First-principles data

DFT (r2SCAN) gives CaSrSi in P4/nmm a bulk modulus of 35 GPa.
DFT (r2SCAN) predicts that LaZnSi in P63/mmc has a bulk modulus of 81 GPa.
DFT (r2SCAN) gives RbEuP4O12 in P21/c a bulk modulus of 58 GPa.
DFT (r2SCAN) gives PtMgCa in Pnma a bulk modulus of 68 GPa.
DFT (r2SCAN) gives CoIr3 in Pmmm a bulk modulus of 320 GPa.
r²SCAN+U predicts that V₂MgBa₂Si₄O₁₄ in P1 has a bulk modulus of 80 GPa.
r²SCAN+rVV10 gives HfBiSe in P3m1 a bulk modulus of 33 GPa.
DFT (r2SCAN) predicts that Cu₂SrSe₂ in Pnma has a bulk modulus of 67 GPa.
DFT (r2SCAN) gives Mo₈Hf₃Sc in R3m a bulk modulus of 197 GPa.
DFT (r2SCAN) gives Ag₃IrMg₄ in P4/mmm a bulk modulus of 85 GPa.
DFT (r2SCAN) gives quasi-skutterudite Sn₁₃Rh₄Sr₃ in Pm-3n a bulk modulus of 76 GPa.
DFT (r2SCAN) gives Pt₂La₂O₇ in Fd-3m a bulk modulus of 192 GPa.
r²SCAN+U predicts that Ag2ZnFeF7 in Imma has a bulk modulus of 82 GPa.
r²SCAN+rVV10 predicts that C₁₅H₁₁BrO₂S in P-1 has a bulk modulus of 12 GPa.
r²SCAN+U gives FeCuLuBaO₅ in P4mm a bulk modulus of 120 GPa.
DFT (r2SCAN) predicts that ZrRh4In3 in I4/mmm has a bulk modulus of 175 GPa.
DFT (r2SCAN) gives AlCo₂Gd₆ in Immm a bulk modulus of 48 GPa.
DFT (r2SCAN) predicts that BeAs₂ in P2₁/c has a bulk modulus of 71 GPa.
DFT (r2SCAN) predicts that Au₆RhMn₂ in C2/m has a bulk modulus of 146 GPa.
r²SCAN+U predicts that MgNiCo2O6 in P-1 has a bulk modulus of 109 GPa.
DFT (r2SCAN) predicts that HfZr3Rh2 in P4mm has a bulk modulus of 145 GPa.
DFT (r2SCAN) predicts that AlYLa₆ in P4/mmm has a bulk modulus of 32 GPa.
DFT (r2SCAN) gives CoCaBaN₂ in C2/m a bulk modulus of 58 GPa.
DFT (r2SCAN) predicts that CuLaP in P6₃/mmc has a bulk modulus of 102 GPa.